Computed values

We ran TASK on interstitial O near the interface of amorphous HfO2 on amorphous InGaZn4O7 (0.5 Å into the amorphous InGaZn4O7 from interface 1, bonded to 2 O at charge +2, bonded to 2 Hf + 1 Zn at charge -2) (remark: one site in one model; shallow levels aren't counted; includes a wider rearrangement of the stack; the defect moves or rebonds away from this site; its depth differs with its charge) and found that its thermodynamically stable charge state with EF at the valence band maximum of amorphous InGaZn4O7 is 2 e and its most stable charge state when EF lies at the CBM of a-InGaZn4O7 is -2 e.

When substitutional C on an O site near the amorphous Al2O3/amorphous InGaZn4O7 interface (a-InGaZn4O7 side of interface 1, d = 6.6 Å) is calculated with r2SCAN (remark: one site in one model; shallow levels aren't counted; a nearby site is lower; a lower state of another sort isn't counted; includes a wider rearrangement of the stack), the thermodynamically stable charge state with EF at the valence band maximum of amorphous InGaZn4O7 is 6 e and the most stable charge state when EF lies at the CBM of a-InGaZn4O7 is 4 e.